We ran PBEsol on the band of the bend of OH bonded to Si (mixed with the Si-O stretch of OH bonded to Si; motion of the slab's own bonds; the lower in wavenumber of 2 such; 3 modes per cell) at the reacting site after the step O-HfCl3* + glycol → O-HfCl2(OCH2CH2OH)* + HCl (earlier: HfCl4 binds at O-H and loses Cl as HCl) on (101) surface of α-cristobalite SiO<sub>2</sub> with 4.9 Q³ silanols/nm² (in-plane cell area of 1.6 nm²) (remark: not checked against measurements; another conformer than in r2SCAN+rVV10; the product may have lower forms; rough, from few k-points) and found that its infrared band strength per cell, summed over the two in-plane axes is 230 km/mol. We ran r2SCAN+rVV10 on the band of the symmetric N-C stretch of CH3 bonded to N (one mode per cell) at the reacting site after the step N-Hf(NH2)(NMe2)2* + NH3 → N-Hf(NH2)2(NMe2)* + HNMe2 (earlier: Hf(NMe2)4 binds at N-H and loses NMe2 as HNMe2, then NH3 replaces the grafted group's NMe2 with NH2, releasing HNMe2) on β-Si3N4(0001) with 6.0 NH2 and 6.0 NH per nm² (1.5 nm² cell) (remark: not checked against measurements; the product may have lower forms) and found that its IR band intensity per simulation cell (electric field along the surface normal) is 0.9 km/mol. When the band of the symmetric N-C stretch of CH3 bonded to N (mixed with the bend of OH bonded to two Al; rock of CH3 bonded to N; one mode per cell) at the reacting site before the step O-H* + O-SiMe2(NMe2)* → (O)2SiMe2* + HNMe2 (earlier: SiMe2(NMe2)2 binds at O-H and loses NMe2 as HNMe2) on hydroxylated alpha-Al<sub>2</sub>O<sub>3</sub> (0001) carrying 15.3 × 10¹⁴ bridging OH/cm² (in-plane cell area of 1.4 nm²) is calculated with PBEsol (remark: not checked against measurements; rough, from few k-points), the infrared band strength per cell, summed over the two in-plane axes is 38 km/mol. We ran r2SCAN+rVV10 on the band of the Si-H stretch of SiH bonded to two Cl and Si (one mode per cell) at the reacting site after the step SiHCl3(g) → SiHCl2* + Cl* (at two neighbouring top atoms (bare Si and bare Si)) on Si(111) covered with hydrogen except at the reacting site (in-plane cell area of 1.2 nm²) (remark: not checked against measurements; the product may have lower forms) and found that its IR band intensity per simulation cell (electric field along the surface normal) is 1.2 km/mol. When the band of the bend of OH bonded to two Hf (mixed with the antisymmetric Hf-O stretch of OH bonded to two Hf; the 5th highest in wavenumber of 5 such; one mode per cell) at the reacting site before the step O-HfCl3* + H2O → O-HfCl2(OH)* + HCl (earlier: HfCl4 binds at O-H and loses Cl as HCl) on a-HfO<sub>2</sub> (6.7 OH/nm²) (in-plane cell area of 1.2 nm²) is calculated with PBEsol (remark: not checked against measurements; one small patch, and a learned potential made the glass), the IR band intensity per simulation cell (electric field along the surface normal) is 1.7 km/mol. We ran PBEsol on the band of the antisymmetric deformation of CH3 bonded to C (one mode per cell) at the reacting site before the step Et* + H* → C2H6 (earlier: C2H6 dissociates at a bond to H) on bare Mo(110) (1.1 nm² cell) (remark: not checked against measurements) and found that its IR band intensity per simulation cell (electric field along the surface normal) is 0.1 km/mol. We ran r2SCAN+rVV10 on the band of the bend of CH bonded to two C and Ru (mixed with the C-C stretch of CH bonded to two C and Ru; bend of CH bonded to two C and two Ru; the 3rd highest in wavenumber of 6 such; 2 modes per cell) at the reacting site before the step C5H5* → C5H4* + H* (earlier: Cp is adsorbed alone) on bare Ru(0001) (1.0 nm² cell) (remark: not checked against measurements) and found that its IR band intensity per simulation cell (electric field along the surface normal) is 0.5 km/mol.